First-principles data

the bands' velocities (r²SCAN, with PBEsol's spin-orbit correction) gives Hf3C2N (space group I4/mmm) (spin-orbit: if heavy) a plasma frequency (r2SCAN, with any SOC correction) of 5.70 eV.

the bands' velocities (r²SCAN, with PBEsol's spin-orbit correction) predicts that hexagonal rhenium diboride (spin-orbit: if heavy) has a plasma frequency (r2SCAN, with any SOC correction) of 6.10 eV.

the bands' velocities (r²SCAN, with PBEsol's spin-orbit correction) predicts that tetragonal Ta3Os (space group P4/mmm) (spin-orbit: if heavy) has a plasma frequency (r2SCAN, with any SOC correction) of 5.35 eV.

the bands' velocities (r²SCAN, with PBEsol's spin-orbit correction) gives orthorhombic Sc3HfN4 (space group Cmmm) a plasma frequency (r2SCAN, with any SOC correction) of 5.16 eV.

the bands' velocities (r²SCAN, with PBEsol's spin-orbit correction) predicts that hexagonal ScHf3B8 (space group P6/mmm) (spin-orbit: if heavy) has a plasma frequency (r2SCAN, with any SOC correction) of 4.74 eV.

the bands' velocities (r²SCAN, with PBEsol's spin-orbit correction) predicts that rhombohedral HfTiMoC3 (space group R-3m) (spin-orbit: if heavy) has a plasma frequency (r2SCAN, with any SOC correction) of 1.60 eV.

the bands' velocities (r²SCAN, with PBEsol's spin-orbit correction) gives Mg8GeSb (space group Pmmm) (spin-orbit: if heavy) a plasma frequency (r2SCAN, with any SOC correction) of 5.28 eV.

the bands' velocities (r²SCAN, with PBEsol's spin-orbit correction) predicts that rhombohedral PtSe (space group R-3m) (spin-orbit: if heavy) has a plasma frequency (r2SCAN, with any SOC correction) of 5.08 eV.

the bands' velocities (r²SCAN, with PBEsol's spin-orbit correction) predicts that Hf2InC MAX phase (space group P63/mmc) (spin-orbit: if heavy) has a plasma frequency (r2SCAN, with any SOC correction) of 4.11 eV.

the bands' velocities (r²SCAN, with PBEsol's spin-orbit correction) predicts that HfCu4Si2 (space group P42/mnm) has a plasma frequency (r2SCAN, with any SOC correction) of 4.19 eV.

the bands' velocities (r²SCAN, with PBEsol's spin-orbit correction) gives rhombohedral ordered SnSb0.5As0.5 (space group R-3m) (spin-orbit: if heavy) a plasma frequency (r2SCAN, with any SOC correction) of 8.18 eV.

the bands' velocities (r²SCAN, with PBEsol's spin-orbit correction) predicts that hexagonal ScHfB4 (space group P6/mmm) (spin-orbit: if heavy) has a plasma frequency (r2SCAN, with any SOC correction) of 4.41 eV.

the bands' velocities (r²SCAN, with PBEsol's spin-orbit correction) predicts that LiMgTi2TaC2O3 (space group R3m) (spin-orbit: if heavy) has a plasma frequency (r2SCAN, with any SOC correction) of 3.73 eV.

the bands' velocities (r²SCAN, with PBEsol's spin-orbit correction) gives hexagonal Hf2CdN (space group P63/mmc) (spin-orbit: if heavy) a plasma frequency (r2SCAN, with any SOC correction) of 3.99 eV.

the bands' velocities (r²SCAN, with PBEsol's spin-orbit correction) gives tetragonal La3Bi2Te3 (space group I4/mmm) a plasma frequency (r2SCAN, with any SOC correction) of 3.83 eV.

the bands' velocities (r²SCAN, with PBEsol's spin-orbit correction) predicts that Li3Pt4Ge (space group R-3m) (spin-orbit: if heavy) has a plasma frequency (r2SCAN, with any SOC correction) of 5.17 eV.